Calculated properties

Calculations on a Zn atom (bonded to 4 O at 1.94 to 2.02 Å) in a-InGaZnO₄ model prepared by cooling at 270 K/ps (no defects, quench #3) with LAK on r2SCAN geometries (remark: such values missed their lab check; a learned potential made the glass) yield a ⁶⁷Zn C_Q of -8.2 MHz.